Computed values

| compound | space group | system | functional | result |
|---|---|---|---|---|
| α-Hg3S2Cl2 | - | Se_S defect, substituted fraction x = 1/8 | PBE | substitution energy -0.12 eV |
| Na3ScCl6 | P21/c | (010) surface, 7.2 Å film | r2SCAN | electron affinity 3.27 eV |